Computed values

We ran DFT (r2SCAN) on Ba<sub>5</sub>O<sub>10</sub>Sb<sub>2</sub> (space group #36) and found that its powder d is 0.95 pm/V, its largest d with pump and harmonic polarised alike is 1.51 pm/V and its Miller ratio is 0.045 pm/V.

We ran DFT (r2SCAN) on B<sub>2</sub>CS (space group #122) and found that its powder d is 5.48 pm/V, its largest d with pump and harmonic polarised alike is 7.48 pm/V and its Miller ratio is 0.021 pm/V.

When Ba5(BO3)3(CN) (space group C2221) is calculated with DFT (r2SCAN), the powder d is 0.44 pm/V, the largest d with pump and harmonic polarised alike is 0.60 pm/V and the Miller ratio is 0.049 pm/V.

We ran DFT (r2SCAN) on Ag3VSe3S (space group R3m) and found that its powder d is 9.05 pm/V, its largest d with pump and harmonic polarised alike is 11.6 pm/V and its Miller ratio is 0.069 pm/V.

We ran DFT (r2SCAN) on Cu<sub>2</sub>SSiTe<sub>3</sub>Zn (space group #8) and found that its powder d is 101 pm/V, its largest d with pump and harmonic polarised alike is 175 pm/V and its Miller ratio is 0.142 pm/V.

We ran DFT (r2SCAN) on V2MoO8 (space group Cmm2) and found that its powder d is 21.4 pm/V, its largest d with pump and harmonic polarised alike is 25.6 pm/V and its Miller ratio is 0.187 pm/V.

We ran DFT (r2SCAN) on orthorhombic Bi<sub>2</sub>CaO<sub>9</sub>Ta<sub>2</sub> and found that its powder d is 2.89 pm/V, its largest d with pump and harmonic polarised alike is 5.36 pm/V and its Miller ratio is 0.039 pm/V.

When the indium tantalum fluoride InTaF<sub>6</sub> (space group #1) is calculated with DFT (r2SCAN), the powder d is 0.15 pm/V, the largest d with pump and harmonic polarised alike is 0.26 pm/V and the Miller ratio is 0.031 pm/V.

When O<sub>4</sub>ScY (space group #8) is calculated with DFT (r2SCAN), the powder d is 1.87 pm/V, the largest d with pump and harmonic polarised alike is 3.09 pm/V and the Miller ratio is 0.058 pm/V.

We ran DFT (r2SCAN) on Se<sub>4</sub>SiZn<sub>2</sub> (space group #121) and found that its powder d is 20.4 pm/V, its largest d with pump and harmonic polarised alike is 27.9 pm/V and its Miller ratio is 0.151 pm/V.

When SSe (space group #5) is calculated with DFT (r2SCAN), the powder d is 26.8 pm/V, the largest d with pump and harmonic polarised alike is 48.3 pm/V and the Miller ratio is 0.171 pm/V.

When cubic ClKO<sub>4</sub> (space group #216) is calculated with DFT (r2SCAN), the powder d is 0.43 pm/V, the largest d with pump and harmonic polarised alike is 0.59 pm/V, the refractive index is 1.43 and the Miller ratio is 0.381 pm/V. As measured, ClKO4 (orthorhombic, Pnma) has a refractive index of 1.4737.

When Mg2ScSbO6 (space group R3) is calculated with DFT (r2SCAN), the powder d is 2.28 pm/V, the largest d with pump and harmonic polarised alike is 4.22 pm/V and the Miller ratio is 0.119 pm/V.

We ran DFT (r2SCAN) on chalcopyrite As<sub>2</sub>MgSn (space group #122) and found that its powder d is 91.7 pm/V, its largest d with pump and harmonic polarised alike is 125 pm/V and its Miller ratio is 0.141 pm/V.

When the indium sulfide InS (space group #187) is calculated with DFT (r2SCAN), the powder d is 18.3 pm/V, the largest d with pump and harmonic polarised alike is 26.6 pm/V and the Miller ratio is 0.127 pm/V.

We ran DFT (r2SCAN) on C<sub>5</sub>H<sub>10</sub>ErNO<sub>8</sub> (space group #4) and found that its powder d is 0.24 pm/V, its largest d with pump and harmonic polarised alike is 0.36 pm/V and its Miller ratio is 0.055 pm/V.